First-principles data

formula; case; functional; remark; highest-frequency Γ mode without LO–TO splitting [1/cm]
AlS; sheet; optB88-vdW; without LO-TO splitting; 494